Au1 Po2 Rb1 in P4/mbm, #127 by r²SCAN+rVV10 shifted to the HSE06 gap -> direct absorption coefficient at 589 nm 46 per μm
Ag2 B1 Pt2 in P4/mbm, #127 by r2SCAN meta-GGA -> electric field gradient Vzz at Pt 17.7 ×10²¹ V/m², ηQ(Pt) 0.42